Computed values

HSE06 on r2SCAN geometries predicts that an H atom (of a hydroxyl; nearest O at 0.968 and 2.11 Å; its O has In at 2.13 Å (which has 6 O), In at 2.29 Å (5 O), In at 2.36 Å (6 O)) at interstitial H (charge +1; as a hydroxyl; nearest metals In at 2.5 Å, In at 2.6 Å, In at 2.7 Å, In at 2.8 Å and In at 3.2 Å) in amorphous indium zinc oxide with an atomic In:Zn ratio of 5:1 (remark: such values missed their lab check, which had only other elements; a learned potential made the glass) has a quadrupolar coupling C_Q(²H) of 0.294 MHz and a η (EFG) of 0.04. r2SCAN molecular dynamics gives the recoil ejection of OH from the surface of hydroxylated MgO(111), with 13.1 bridging OH per nm² (recoil: 6.9 eV to whole OH, direction: outward normal, O-Mg bonds to surface: 3, depth of group's O below highest atom: 0.96 Å, cell: 0.91 nm², temperature: 0 K, one trajectory) (remark: the fragment may still share charge with the slab where its flight was stopped) a force on OH at 54.31 fs (positive back toward the surface) of 0.41 eV/Å. DFT-r2SCAN gives Si on Zr's site next to interstitial O in monoclinic ZrO2 (space group P21/c) (charge -2, at a 3-fold site of O, C1 symmetry, local vibrational mode: the 3rd highest of 3) (remark: its lab check passed, but had no case like this; may lie within the host's longitudinal optical band) a ν_harm of 844 cm⁻¹, a harmonic vibrational frequency (72-site supercell, single k-point) of 856 cm⁻¹ and an ω_harm (defect ²⁸Si → ³⁰Si) of 837 cm⁻¹. G0W0@ωB97X-D3(BJ)//ωB97X-D3(BJ) predicts that gaseous CdO (name: cadmium monoxide) (remark: not checked against measurements; spin-contaminated) has a binding energy of occupied level 2, counted from the highest, with levels of like energy grouped of 10.1 eV, a binding energy of occupied level 3, counted from the highest, with levels of like energy grouped of 10.8 eV, a binding energy of occupied level 4, counted from the highest, with levels of like energy grouped of 11.2 eV, a binding energy of occupied level 5, counted from the highest, with levels of like energy grouped of 11.5 eV, a binding energy of occupied level 6, counted from the highest, with levels of like energy grouped of 12.7 eV and a binding energy of occupied level 7, counted from the highest, with levels of like energy grouped of 18.5 eV. DD-PBE0 gives substitutional Cl at the O site in a-InGaZnO with In:Ga:Zn = 1:1:4 (O site, first shell in the undefected cell: 2 Zn at 1.97, 1.97 Å + 2 In at 2.08, 2.48 Å) (remark: a learned potential made the glass; not checked against measurements; one site in one model; includes a lasting rearrangement of the glass) a Fermi level, counted upwards from the conduction band minimum, at which the ion takes two electrons and parts into a neutral O vacancy and a distant ion (charge +1) of -0.04 eV. r2SCAN on r2SCAN+rVV10 geometries predicts that intact adsorbed N2 on clean c-TaN(100) with a distorted structure (adsorbed at an areal density of 0.65/nm²) (remark: the thin slab distorts; the surface is metastable, as it has a lower form) has a Φ (with adsorbate) of 3.60 eV. r2SCAN-D4//ωB97X-D3(BJ) predicts that gaseous Co(CO)2(NO)(OH2) (name: aquadicarbonyl(nitrosyl)cobalt) (remark: not checked against measurements; an electronic state is unsure) has a vertical detachment energy (VDE) of the anion as a loosely bound fragment complex of 2.61 eV. DFT-r2SCAN predicts that a Zn atom (neighbours O at 1.89, 1.96 and 1.97 Å; H at 1.73 Å; nearest metal In at 2.98 Å; 1.73 Å from the defect) at interstitial H (charge -1; as H on metal; nearest metals Zn at 1.7 Å, In at 2.1 Å, In at 2.2 Å, In at 3.0 Å and In at 3.0 Å) in amorphous In-Zn oxide (In:Zn = 2:1) (remark: such values missed their lab check; a learned potential made the glass; usually not the lowest form at this charge) has a ⁶⁷Zn quadrupolar coupling constant C_Q of 20.8 MHz and a η (EFG) of 0.49. RPBE//rev-vdW-DF2 predicts that the decomposition of Al(CH₃)₂Cl* to Al(CH₃)₂* + Cl* over Al/Sc-terminated Al₃Sc(111) in the presence of coadsorbed CH₃ (8.6 nm⁻²) (surface cell area 1.16 nm²) has an energy of the activated complex relative to the reactant in the gas phase of 2.24 eV. RPBE//rev-vdW-DF2 gives the reaction Al(acac)Cl* → Al(acac)* + Cl* on Al-terminated NiAl(100) (acac: acetylacetonate) (remark: an earlier saddle may be higher) an activation energy from the adsorbed reactant of 0.80 eV. DD-r2SCAN gives the Ta_Sn–Zn_Sn complex in rutile SnO₂ (minimum-energy configuration at every charge state) (remark: not checked against measurements) a relaxation volume in charge state +1 with the Fermi level at the valence band maximum of 1.1 Å³ and a relaxation volume ΔV_rel of the +1 charge state, Fermi energy at the conduction band edge of 9.7 Å³. DFT-HSE06 gives In-on-Hf substitutional defect near the amorphous HfO₂/amorphous In₂O₃ heterointerface (0.4 Å into amorphous HfO₂ from interface 1, site bonded to 6 O, E_F at the VBM of amorphous In₂O₃, vs tetragonal In and hcp Hf) (remark: one site in one model; a hybrid's energy for a metal is a doubtful reference; not checked against measurements) a formation energy of the +1 charge state of 5.49 eV and a formation energy of the 0 charge state of 7.35 eV. HISS predicts that an N vacancy near the interface of Al2SiO5 on GaN(0001) (0.8 Å into the GaN from interface 2, the N face, (000-1), of GaN against Al2SiO5, at a site bonded to 3 Ga + 1 Si) (remark: one site in one model; one charge is only metastable; not converged with the cell's size; the same calculation in HSE06 missed its lab check) has an ε(-2/-3) − E_VBM, GaN of 4.92 eV. detailed balance with unit sticking on RPBE//rev-vdW-DF2 gives SiH₂Br₂ on Si-terminated Mo₅Si₃(110) (remark: the same calculation in rev-vdW-DF2 missed its lab check on binding energies) a lg(k_des/s⁻¹) at T = 200 °C of 12.0, a lg(k_des/s⁻¹) at T = 300 °C of 12.8 and a lg(k_des/s⁻¹) at T = 400 °C of 13.3. r2SCAN+rVV10//rev-vdW-DF2 predicts that the reaction SiBr2N(CH3)2* → SiBrN(CH3)2* + Br* on Si/Ti-terminated C54-TiSi2(131) (axes a < b < c) (remark: the same calculation in rev-vdW-DF2 missed its lab check; a bond is so stretched that an adsorbate may be little more than its pieces; the path may not begin at the reactant's pose; the top lies below the separated reactants or products) has an activation energy from the adsorbed reactant of -0.01 eV. r2SCAN+rVV10 predicts that the reaction Se-Se + HCl → Se-Cl + H-Se of one molecule with one Se-Se bond in amorphous As₂Se₃ network (at one 2.35 Å bond picked as typical, with the attacked Se bonded to 1 Se and 1 As, and the leaving Se to 1 Se and 1 As at an angle of 103° to the bond, before the molecule comes) (remark: a learned potential made the glass) has a net Bader charge of the selenium atom under attack of -0.16 e and an AIM charge on the departing selenium atom of -0.16 e. PBEsol ΔSCF on r2SCAN+rVV10 geometries predicts that an N atom (in C10H31N5Ta; bonded to H, 2 C and Ta) of reacted Ta(NMe2)5 (turned into C10H31N5Ta (with H from the slab, on O)) on hydroxylated anatase TiO₂(001) slab with 4.7 terminally bound OH per nm² of surface (adsorbed at an areal density of 0.78/nm²) (remark: not checked against measurements; the real surface's full reconstruction is left out; other products may be lower) has a N 1s core-level shift vs. N bonded to 2 C and Ta in gas-phase Ta(NMe2)5, averaged over 5 such atoms of 1.92 eV. rev-vdW-DF2 gives CO* → C* + O* on CO-precovered Rh(211) (9.4 CO/nm²) (surface cell area 1.07 nm²) (remark: the barrier may be too high, as the path starts above the reactants' lowest state) a TS C···O distance (bond cleavage) of 1.91 Å, a magnitude of the TS imaginary frequency with the slab atoms held fixed of 487 cm⁻¹, a net Bader charge of the adsorbate at the transition state of -0.98 e and a ZPE correction to E_a,fwd of -0.06 eV. DFT-r2SCAN gives a V_As defect in the vicinity of the interface between Al₂O₃ and the Ga-terminated (001) surface of GaAs (depth 7.6 Å into GaAs from interface 1 (top cation-terminated GaAs(001)/Al₂O₃ interface), bonded to 4 Ga) (remark: one site in one model; shallow levels aren't counted; the defect moves or rebonds away from this site) an equilibrium charge state with E_F = E_VBM of GaAs of 1 e and a stable charge state at the CBM of GaAs of -3 e. LAK on r2SCAN geometries gives diamond (Fd-3m) with 3.12% of the C atoms replaced by Si (5.5×10²¹ cm⁻³) (periodic neutral impurities, r2SCAN lattice of the undoped host, spin-orbit coupling neglected) (remark: not checked against measurements) a conduction band velocity normalized to the undoped band's at the level one electron per dopant would reach (corrected for the dopant array's band folding) of 0.98, an unfolded CB spectral weight at E_F assuming 1 e⁻ per dopant of 90 %, a Si-projected weight of the conduction band at the E_F expected for one electron per dopant of 8.8 % and a CB weight on replaced host atom (undoped, at E_F for n = N_dopant) of 3.1 %. rev-vdW-DF2 predicts that solid Zr(C15H39N4Si3)(Me) (C15H39N4Si3 has SMILES C[Si](C)(C)[N-]CCN(CC[N-][Si](C)(C)C)CC[N-][Si](C)(C)C) (molecular crystal, space group Pbca, 8 formula units per primitive cell) (remark: this method missed its lab check on differences between like compounds; this functional's sublimation energies depend on the pseudopotentials) has an E_sub (no ZPE or thermal corrections) of 123.9 kJ mol⁻¹, a heat of sublimation at 298 K (approximated as static energy − 2RT) of 118.9 kJ mol⁻¹, a crystal dissociation energy into unrelaxed monomers of 132.6 kJ mol⁻¹ and a monomer relaxation energy E(optimized) − E(crystal geometry) of -8.7 kJ mol⁻¹. r2SCAN ΔSCF on r2SCAN+rVV10 geometries predicts that a surface O atom (bonded to H and 2 La, and to Al of the adsorbate; donating an H bond to O; 0.2 Å above the adsorbate-free surface's top heavy atom) beside the adsorbed product of the step O-H* + AlMe2Cl → O-AlMeCl* + CH4 on hydroxyl-covered hexagonal La₂O₃(0001) bearing 10.0 OH groups per square nanometer (adsorbed at an areal density of 0.83/nm²) (remark: its lab check passed, but had no case like this; one of several forms of this termination; the surface is metastable, as it has a lower form; the substrate's O line converged slowly; the product may have lower forms; a little less sure, as it converged slowly) has an E_B(O 1s) − E_B(substrate O 1s) of 3.13 eV and an O 1s XPS shift due to final-state effects, measured from the substrate's own peak of 1.53 eV. DFT-r2SCAN predicts that the Cu-Be compound CuBe (space group #221) (under (110)[11̄1] shear, all other stress components relaxed) has a strain energy at 1.4% shear strain of 0.3 meV atom⁻¹, a strain energy at 3.5% shear strain of 1.8 meV atom⁻¹, a strain energy at 7% shear strain of 6.8 meV atom⁻¹, a strain energy at 10.5% shear strain of 13.9 meV atom⁻¹, a strain energy at 12.2% shear strain of 17.9 meV atom⁻¹ and a strain energy at 14% shear strain of 22.0 meV atom⁻¹. PBEsol on r2SCAN+rVV10 geometries gives the short-circuited RuO₂(100)/Pca2_1-Hf₀.₅Zr₀.₅O₂(001)/RuO₂(100) heterostructure with each electrode terminated by its O plane (8 cation planes thick, ordered alloy, rutile RuO2 strained to fit the film, abrupt single-domain model, polarization counted from cubic fluorite, with 1/2 O added and 1/2 H added for each outermost cation at its top interface, polarized away from the top interface) (remark: the same calculation in HSE06 missed its lab check; sensitive to spin; the film became distorted at an interface) a Schottky barrier for electrons Φ_Bn (P away from the contact) of 3.33 eV, an electron barrier height for polarization directed toward the interface of 1.83 eV, a hole Schottky barrier height with polarization pointing away from the interface of 0.71 eV and a p-type Schottky barrier with polarisation pointing towards the interface of 2.21 eV.